Crystal & Case & Functional & Remark & Result \\
\hline
one additional Ar atom incorporated in an amorphous TiSi matrix & in one cell, at the highest saddle of the easiest endless path, with nearby atoms Ti 2.31, Ti 2.33, Ti 2.38, Ti 2.52, Ti 2.92 Å away, without zero-point energy & r2SCAN & not checked against measurements; for H in metallic glasses such barriers are mostly above the measured ones; a learned potential made the glass & Q_perm per atom, from Ar gas 7.79 eV \\
one additional S atom incorporated in an amorphous Ti₃₇Al₂₇C₃₆ matrix & in one cell, at the highest saddle of the easiest endless path, with nearby atoms Al 2.23, Al 2.33, Al 2.36, Ti 2.39, Ti 2.66 Å away, without zero-point energy & RPBE on rescaled r²SCAN geometries & not checked against measurements; for H in metallic glasses such barriers are mostly above the measured ones; a learned potential made the glass & activation energy for permeation per atom relative to triplet S₂ gas 0.40 eV \\
an extra F atom in amorphous Ru37Ta37N26 & in one cell, at the highest saddle of the easiest endless path, with nearby atoms Ta 2.07, Ta 2.13, Ru 2.14, Ru 2.24 Å away, without zero-point energy & PBEsol on rescaled r²SCAN geometries & not checked against measurements; for H in metallic glasses such barriers are mostly above the measured ones; a learned potential made the glass & E_a,perm (per atom, vs. F₂ gas) 0.61 eV; energy barrier to diffusion E_diff 3.00 eV \\
one additional B atom incorporated in an amorphous Al₆₀Ti₄₀ matrix & averaged over supercells, no ZPE correction & r2SCAN & not checked against measurements; a learned potential made the glass & permeation activation energy per atom, from α-rhombohedral B 1.08 eV \\
one additional H atom incorporated in an amorphous Ta₄N matrix & one supercell, highest-energy transition state of the easiest percolating path, with Ta atoms at 1.89, 1.90 and 1.92 Å, ZPE not included & PBEsol on rescaled r²SCAN geometries & not checked against measurements; for H in metallic glasses such barriers are mostly above the measured ones; a learned potential made the glass & E_a,perm (per atom, vs. H₂ gas) 0.00 eV; energy barrier to diffusion E_diff 0.59 eV \\
one additional C atom incorporated in an amorphous TaC matrix & averaged over supercells, no ZPE correction & r2SCAN & not checked against measurements; a cell of the glass isn't fully settled; the settled glass's own saddles weren't calculated, which makes the barrier unsure; the chain of hops may not join up in DFT; exchange with the host's own atoms wasn't searched, and may be easier; for H in metallic glasses such barriers are mostly above the measured ones; a learned potential made the glass & E_a,perm per atom (diamond reference) 2.82 eV \\
one additional B atom incorporated in an amorphous Ti₆₀Ni₄₀ matrix & in one cell, at the highest saddle of the easiest endless path, with nearby atoms Ni 1.90, Ni 1.92, Ti 2.19, Ti 2.31, Ti 2.40, Ti 2.41 Å away, without zero-point energy & r2SCAN & not checked against measurements; a learned potential made the glass & permeation activation energy per atom, from α-rhombohedral B 0.44 eV \\
one additional He atom incorporated in an amorphous Ru₅₀Ta₅₀ matrix & averaged over supercells, no ZPE correction & RPBE on rescaled r²SCAN geometries & not checked against measurements; for H in metallic glasses such barriers are mostly above the measured ones; a learned potential made the glass & Q_perm per atom, from He gas 4.18 eV \\